Calculated properties

| Crystal | Case | Method | Remark | Result |
|---|---|---|---|---|
| splitting of GeH2(OH)-SiH3 (model cluster for SiGe) at its Ge–Si bond by the OH⁻ anion together with the N(CH3)4⁺ cation in aqueous medium | 3 further explicit waters, etchant at 1 mol/L, its parts already together, associative path | LC-ωPBE-D3(BJ)/SMD//B3LYP-D4 | this method missed its lab check; ωB97M-V's barriers for Ge and SiGe are far above those from measured etch rates | Gibbs free energy barrier at 25 °C (largest rise from the reactants or any preceding minimum) 98.7 kJ mol⁻¹; log10 of the Eyring rate constant per bond (s⁻¹) at 25 °C and 1 M preassociated etchant -4.5 |
| diamond cubic Si | Au–Bi defect pair (Au_Si–Bi_Si), charge +1, spin 3/2, about C3v symmetry, nucleus: Si with 4 Si at 2.34 to 2.36 Å, 3.91 Å from the atom with the most spin, mean of 6 alike | PBEsol on HSE06 geometries | the ground state is unsure; not a gapped ground state in this method; the isotropic part lacks core polarization | ²⁹Si isotropic hyperfine coupling constant -2.86 MHz; b(²⁹Si) (A∥ = a + 2b) -1.21 MHz |
| interstitial H near the interface of SiO2 on relaxed Si0.25Ge0.75(001) | 1.5 Å into the amorphous SiO2 from interface 2, bonded to 1 O at charge +1, bonded to 1 Si at charge -1 | TASK | one site in one model; one charge is only metastable; the H stays a proton, with its electrons on the stack's own atoms; its depth differs with its charge; the same calculation in HSE06 missed its lab check | E(0/-1) − EV, with EV of Si0.25Ge0.75 -0.20 eV |
| In-Ga-Zn oxide (amorphous, 1:3:2 metal atomic ratio) | O atom (bonded to 2 Ga and 1 Zn; 3.62 Å from the defect) at interstitial H (charge -1; as H on metal; nearest metals Ga at 1.8 Å, Zn at 1.8 Å, Zn at 2.8 Å, In at 2.9 Å and Ga at 3.1 Å) | r2SCAN | not checked against measurements; a learned potential made the glass; usually not the lowest form at this charge; without the cell's charged background, about 0.2 eV higher per unit of positive charge; with the core hole its sign may differ | O 1s XPS binding energy shift (initial-state approximation) referenced to the mean of all O sites in the defect-free film -0.22 eV; initial-state O 1s core-level shift (CLS) from the same atom's binding energy in the pristine structure 0.06 eV |
| reaction of HF with Ti(OH)(OSiH3)3 in water to give SiH3(OH) and TiF(OH)(OSiH3)2 | undissociated molecules at 1 mol/L in pure water, no explicit solvent | DLPNO-CCSD(T)/CBS//B3LYP-D4 plus ωB97M-V/SMD solvation | checked against only a few measurements; the continuum hydrates HF too weakly | reaction Gibbs energy ΔrG at 25 °C -24.0 kJ mol⁻¹ |
| gas-phase protolysis Si(CH3)3(N(CH3)2) + CH3C(O)OH → Si(CH3)3(OC(CH3)(O)) + HN(CH3)2 | - | transition-state theory with Eckart tunneling on ωB97M-V//ωB97X-D3(BJ) | this method missed its lab check on rates; overstated, as the saddle lies below the reactants | base-10 logarithm of the high-pressure-limit probability of reaction per collision at 100 °C -8.7; base-10 logarithm of the high-pressure-limit probability of reaction per collision at 200 °C -8.4; base-10 logarithm of the high-pressure-limit probability of reaction per collision at 300 °C -8.1; base-10 logarithm of the high-pressure-limit probability of reaction per collision at 400 °C -8.0 |
| a shorted capacitor of tetragonal (P4mm) BaTiO3 (001) on SrO-ended SrRuO3(001) and under TiN(001) | 17 cation planes thick, ending in TiO2, cubic perovskite SrRuO3 and rock-salt TiN strained to fit the film, abrupt single-domain model, polarized away from the top interface, at the interface that the polarization points away from | r²SCAN+rVV10 | not checked against measurements; the top electrode is strained by up to 6.1% | areal density of Ti(film)–Ti(electrode) contacts 25.4 per nm²; minimum Ti–Ti contact distance across the film/electrode interface 2.91 Å; mean Ti–Ti contact length across the film/electrode interface 2.95 Å |
| amorphous Ga-Zn oxide (Ga:Zn = 5:1) | O atom (bonded to 3 Ga; 2.64 Å from the defect) at an O vacancy with one H 2.4 Å away (charge -1; as H on metal; the missing O was bonded to 2 Ga and 1 Zn; the metals nearest to the vacant site are Ga at 1.5 Å, Zn at 1.7 Å, Ga at 2.1 Å, Ga at 2.6 Å and Ga at 2.9 Å) | r2SCAN | such values missed their lab check; a learned potential made the glass; metals trap two of the electrons | ¹⁷O C_Q 4.00 MHz; quadrupolar asymmetry 0.26 |